Simulation summary

bare monoclinic-phase HfO$_{2}$ (001) substrate, O atom (bonded to O, and to 2 Hf of the surface) of intact adsorbed O3, adsorbed at a surface density of 0.95 × 10¹⁴ per cm²
functional: r2SCAN on r2SCAN+rVV10 geometries
remark: the surface is metastable, as it has a lower form; at best metastable, as a reacted form is lower; a bond of the surface opens
ground-state partial charge on O from Bader analysis: -0.77 e

(101)-oriented α-cristobalite SiO$_{2}$ with a single-silanol surface concentration of 4.9 × 10¹⁴ cm⁻², surface O atom (bonded to Si, and to Ta of the adsorbate; 0.1 Å above the adsorbate-free surface's top heavy atom) beside the adsorbed product of the step O-Ta(NMe2)4* + NH3 → O-Ta(NH2)(NMe2)3* + HNMe2 (earlier: Ta(NMe2)5 binds at O-H and loses NMe2 as HNMe2), adsorbed at a surface density of 0.61 × 10¹⁴ per cm²
functional: r2SCAN on r2SCAN+rVV10 geometries
remark: the product may have lower forms
ground-state partial charge on O from Bader analysis: -1.46 e
QTAIM charge of O in the presence of the core hole, including the hole's charge: -0.85 e